Formula, Space group, Case, Theory, Remark, Surface energy [J/m2]
CaSnO3, Pnma, "(100) surface, 11.4 Å film", N12, doubtful: it includes the strain energy of another functional's geometry, 1.26
In1 Pt3, P63/mmc, "(0001)-oriented surface, film thickness 4.6 Å", r2SCAN, -, 1.39
Pb5 S6 Sn1, C2/m, "(010)-oriented surface, film thickness 6.2 Å", LDA, doubtful: it includes the strain energy of another functional's geometry, 0.70
C2 Hf4 In1 Sb1, P-6m2, "(11-20)-oriented surface, film thickness 5.0 Å", PET-OMat-S (machine-learned potential), -, 1.89
Au1 Ga1 Zn4, P4/mmm, "(110)-oriented surface, film thickness 4.8 Å", PBEsol, -, 0.64
Pb3CdSnTe5, Cm, "(010) surface, 4.5 Å film", r2SCAN, -, 0.16
TaPt2, I4/mmm, "(110) surface, 4.8 Å film", AM05, doubtful: it includes the strain energy of another functional's geometry, 2.18
CsZnInP2, C2/m, "(010) surface, 8.3 Å film", HISS, doubtful: it includes the strain energy of another functional's geometry, 0.51